DFT results

- P21/c ZrO2 with 6.25% of the cations replaced by Sc, charge-balanced by O vacancies at 1.56% site concentration, lattice-matched to the polar phase's (111) plane under +1% biaxial strain, own minimum-energy orientation, cation disorder from a single Zr30Sc2O63 SQS: r2SCAN+rVV10 ⟨Z*⟩ of Sc 3.92 e, ⟨Z*⟩ of Zr 5.29 e, ⟨Z*⟩ of O -2.65 e
- P21/c HfO2 with 6.25% of the cations replaced by Sc, charge-balanced by O vacancies at 1.56% site concentration, lattice-matched to the polar phase's (001) plane under +3% biaxial strain, own minimum-energy orientation, cation disorder from a single Hf30Sc2O63 SQS: r2SCAN+rVV10 ⟨Z*⟩ of Sc 3.86 e, ⟨Z*⟩ of Hf 5.10 e, ⟨Z*⟩ of O -2.55 e